formula	case	theory	remark	d(O–Si) [Å]	surface–adsorbate O–Zr bond length [Å]
SiO2 (amorphous, dried, strained and exposed Si, free OH: 1.4/nm²)	surface O atom (bonded to Si, and to Zr of the adsorbate; 0.6 Å below the adsorbate-free surface's top heavy atom) beside reacted ZrCp(NMe2)3 (split into C9H17N2Zr (on O) and C2H6N (on Si)), coverage = 0.69/nm2	r2SCAN+rVV10	one small patch, and a learned potential made the glass; the surface is metastable, as it has a lower form; other products may be lower	1.60	2.04